First-principles data

a-In–Ga–Zn–O with cation ratio In:Ga:Zn = 2:3:1, O atom (bonded to 2 In and 1 Ga; 2.79 Å from the defect) at interstitial H (charge -1; as H on metal; nearest metals In at 1.9 Å, In at 2.0 Å, Ga at 2.7 Å, In at 3.1 Å and Zn at 3.2 Å) by DFT (r2SCAN) (remark: such values missed their lab check; a learned potential made the glass; usually not the lowest form at this charge; includes a lasting rearrangement of the glass) → quadrupole coupling C_Q of ¹⁷O 5.33 MHz, field-gradient asymmetry η 0.19
amorphous Ga-Zn-O with Ga:Zn = 1:1, O atom (bonded to 1 Ga and 3 Zn; 3.61 Å from the defect) at an O vacancy holding one H (charge +1; as H on metal; the missing O was bonded to 1 Ga and 3 Zn; nearest metals Zn at 2.0 Å, Zn at 2.0 Å, Ga at 2.1 Å, Zn at 2.1 Å and Ga at 3.2 Å) by LAK on r²SCAN geometries (remark: such values missed their lab check; a learned potential made the glass; the sign means little, as η is near 1) → quadrupole coupling C_Q of ¹⁷O -2.74 MHz
amorphous In-Ga-Zn oxide (In:Ga:Zn = 1:4:1), O atom (neighbours Ga at 1.86 Å (which has 5 O), Zn at 1.96 Å (4 O), Ga at 1.98 Å (5 O), Ga at 2.22 Å (4 O); 2.44 Å from the defect) at interstitial H (charge -1; as H on metal; nearest metals Ga at 1.6 Å, Zn at 2.4 Å, Ga at 2.8 Å, Zn at 2.9 Å and Ga at 3.0 Å) by DFT (r2SCAN) (remark: such values missed their lab check; a learned potential made the glass; usually not the lowest form at this charge) → quadrupole coupling C_Q of ¹⁷O 2.81 MHz, field-gradient asymmetry η 0.84
amorphous In-Ga oxide (In:Ga = 1:5), O atom (bonded to 1 In and 3 Ga; to 1 In and 2 Ga without the defect; 2.50 Å from the defect) at an O vacancy holding one H (charge -1; as H on metal; the missing O was bonded to 3 Ga; nearest metals Ga at 1.9 Å, Ga at 2.1 Å, Ga at 2.2 Å, Ga at 3.2 Å and Ga at 3.3 Å) by HSE06 on r²SCAN geometries (remark: such values missed their lab check; a learned potential made the glass; metals trap two of the electrons, and in HSE06 such forms are almost never as stable as charge +1) → quadrupole coupling C_Q of ¹⁷O -2.91 MHz
In2O3 (amorphous), O atom (bonded to 4 In; 3.28 Å from the defect) at an O vacancy (charge +2; the missing O was bonded to 3 In; nearest metals In at 2.3 Å, In at 2.3 Å, In at 2.6 Å, In at 3.0 Å and In at 3.5 Å) by DFT (r2SCAN) (remark: such values missed their lab check; a learned potential made the glass; includes a lasting rearrangement of the glass) → quadrupole coupling C_Q of ¹⁷O 2.21 MHz, field-gradient asymmetry η 0.42
amorphous In-Ga-Zn oxide (In:Ga:Zn = 1:3:6), O atom (bonded to 4 Zn; 2.50 Å from the defect) at interstitial H (charge -1; as H on metal; nearest metals Zn at 1.6 Å, Zn at 1.7 Å, Zn at 2.8 Å, Zn at 2.8 Å and Ga at 2.9 Å) by LAK on r²SCAN geometries (remark: such values missed their lab check; a learned potential made the glass; usually not the lowest form at this charge; includes a lasting rearrangement of the glass; the sign means little, as η is near 1) → quadrupole coupling C_Q of ¹⁷O 1.84 MHz
amorphous Ga-Zn-O with Ga:Zn = 1:2, O atom (bonded to 2 Ga and 1 Zn at 1.83 to 2.05 Å), melt-quench model no. 5, without defects by r²SCAN with semicore states (remark: such values missed their lab check; a learned potential made the glass) → quadrupole coupling C_Q of ¹⁷O 4.56 MHz
amorphous In-Zn oxide (In:Zn = 5:1), O atom (bonded to 3 In and 1 Zn; 2.72 Å from the defect) at interstitial H (charge -1; as H on metal; nearest metals In at 1.9 Å, In at 2.0 Å, Zn at 2.7 Å, In at 3.2 Å and In at 3.4 Å) by LAK on r²SCAN geometries (remark: such values missed their lab check; a learned potential made the glass; usually not the lowest form at this charge) → quadrupole coupling C_Q of ¹⁷O 1.67 MHz
amorphous Ga-Zn oxide (Ga:Zn = 2:1), O atom (neighbours Ga at 1.83 Å (which has 3 O), Ga at 1.98 Å (5 O), Ga at 2.07 Å (5 O); 2.87 Å from the defect) at an O vacancy (charge 0; the missing O was bonded to 2 Ga and 1 Zn; nearest metals Ga at 1.5 Å, Ga at 1.6 Å, Zn at 1.6 Å, Zn at 3.7 Å and Ga at 3.8 Å) by LAK on r²SCAN geometries (remark: such values missed their lab check; a learned potential made the glass) → quadrupole coupling C_Q of ¹⁷O 3.41 MHz, field-gradient asymmetry η 0.53
a-In–Ga–Zn–O with cation ratio In:Ga:Zn = 5:1:6, O atom (bonded to 1 In, 1 Ga and 1 Zn; to 1 In, 1 Ga and 2 Zn without the defect; 1.76 Å from the defect) at interstitial H (charge -1; as a hydroxyl; nearest metals Zn at 2.3 Å, Zn at 2.4 Å, Zn at 2.5 Å, In at 2.9 Å and Zn at 2.9 Å) by LAK on r²SCAN geometries (remark: such values missed their lab check; a learned potential made the glass; it may ionize in a larger cell; metals trap two of the electrons, and in HSE06 such forms are almost never as stable as charge +1; includes a lasting rearrangement of the glass) → quadrupole coupling C_Q of ¹⁷O 4.65 MHz
amorphous In-Ga-Zn oxide (In:Ga:Zn = 1:2:1), O atom (bonded to 2 In and 2 Zn at 1.96 to 2.22 Å), defect-free, quenched sample 7 by LAK on r²SCAN geometries (remark: such values missed their lab check; a learned potential made the glass) → quadrupole coupling C_Q of ¹⁷O -1.81 MHz
amorphous Ga-Zn-O with Ga:Zn = 5:1, O atom (of a hydroxyl; neighbours Ga at 1.87 Å (which has 5 O), Ga at 1.94 Å (5 O); H at 0.994 Å; 0.99 Å from the defect) at interstitial H (charge +1; as a hydroxyl; nearest metals Ga at 2.4 Å, Ga at 2.4 Å, Ga at 2.6 Å, Zn at 2.7 Å and Zn at 3.1 Å) by DFT (r2SCAN) (remark: such values missed their lab check; a learned potential made the glass) → quadrupole coupling C_Q of ¹⁷O 6.83 MHz, field-gradient asymmetry η 0.42
amorphous In-Ga-Zn oxide (In:Ga:Zn = 2:1:2), O atom (bonded to 1 In and 2 Ga at 1.84 to 2.20 Å), defect-free, quenched sample 5 by r²SCAN with semicore states (remark: such values missed their lab check; a learned potential made the glass) → quadrupole coupling C_Q of ¹⁷O 5.51 MHz
amorphous Ga2O3, O atom (bonded to 3 Ga at 1.83 to 1.91 Å) (the 5th highest in coupling of 5 such), defect-free, quenched sample 5 by r²SCAN with semicore states (remark: such values missed their lab check; a learned potential made the glass) → quadrupole coupling C_Q of ¹⁷O 5.65 MHz
amorphous In-Zn-O with In:Zn = 2:1, O atom (bonded to 2 In and 2 Zn; to 3 In and 2 Zn without the defect; 2.98 Å from the defect) at an O vacancy (charge 0; the missing O was bonded to 3 In; nearest metals In at 1.7 Å, In at 2.3 Å, In at 2.5 Å, In at 3.0 Å and In at 3.2 Å) by LAK on r²SCAN geometries (remark: such values missed their lab check; a learned potential made the glass; the structure isn't a minimum in HSE06) → quadrupole coupling C_Q of ¹⁷O 3.90 MHz
amorphous In-Ga-Zn oxide (In:Ga:Zn = 4:1:1), O atom (bonded to 3 In and 1 Zn at 2.04 to 2.19 Å), defect-free, quenched sample 7 by LAK on r²SCAN geometries (remark: such values missed their lab check; a learned potential made the glass) → quadrupole coupling C_Q of ¹⁷O -1.96 MHz